Simulation summary

HSE predicts that I_Te in ordered ScTe0.5Se0.5 [#160] (7.69% I substitution) has an electronic DOS in a window of about ±0.4 eV centered on the Fermi energy of 0.376 states/eV per atom.
HSE predicts that L10 AuCu [#123] has an electronic DOS in a window of about ±0.4 eV centered on the Fermi energy of 0.238 states/eV per atom.
PBEsol+DMFT predicts that Lu2MoWN6 [R3] has a theoretical band gap of 1.96 eV.
GGA-PBEsol predicts that Sc2WBiO8 [#65] has a bulk modulus B0 of 172 GPa.
SCAN+rVV10 predicts that Zr4AuGe(101) surface [#124] (film 8.4 angstroms in thickness) has an E_vac − EF of 3.77 eV.
r²SCAN+SOC gives ScZrS [#129] an electronic DOS in a window of about ±0.4 eV centered on the Fermi energy of 0.781 states/eV per atom.
GGA-PBEsol predicts that Pd2AgSn4(10-11) surface [#166] (film 11.2 angstroms in thickness) has an E_vac − EF of 4.35 eV.
HSE gives Sc6TaO12 [#148] an electronic DOS in a window of about ±0.4 eV centered on the Fermi energy of 0.451 states/eV per atom.
B1WC gives ordered Zn0.75Cd0.25Se [#38] (remark: doubtful: it includes the strain energy of another functional's geometry) a mixing energy relative to ZnSe and CdSe in the P42/mnm structure of 14.29 meV/atom.
r²SCAN predicts that Fe5Sn(010) surface [#12] (film 8.2 angstroms in thickness) has a magnetization M of 2.30 μB per atom.
r²SCAN+rVV10 gives double perovskite LiLa2ReO6(010) surface (film 8.5 angstroms in thickness) (remark: doubtful: it includes the strain energy of another functional's geometry) a surface energy of 1.39 J/m2.
optB88-vdW predicts that ScTiRh [#129] has an electronic DOS in a window of about ±0.4 eV centered on the Fermi energy of 1.028 states/eV per atom.
r²SCAN gives Vac_Au⁰ in ordered Ba0.75Sr0.25Au [#229] (32-atom simulation cell) an electronic DOS in a window of about ±0.4 eV centered on the Fermi energy of 0.718 states/eV per atom.
GGA-PBEsol gives InPS2Se2(100) surface [#5] (film 14.7 angstroms in thickness) an average nearest-neighbor distance ⟨dNN⟩ of 2.183 Å, a separation of the film's two opposite outermost atomic planes of 14.36 Å and a min. internuclear distance of 2.040 Å.
rev-vdW-DF2 predicts that S_Sn⁰ (site 3 of 3) in HfSn3S6Se2 [#156] (vs. pure elements, 36 atoms/cell) has an E_form of 2.72 eV.
GGA-PBEsol gives Ti4C3As [C2/m] an electronic DOS in a window of about ±0.4 eV centered on the Fermi energy of 0.402 states/eV per atom.